compound & space group & method & remark & mixing enthalpy (reference states: Cu and Co, both in space group Fm-3m) [meV per atom] \\
\hline
Co1 Cu1 & P4/mmm, no. 123 & WC & doubtful: it includes the strain energy of another functional's geometry & 177.7 \\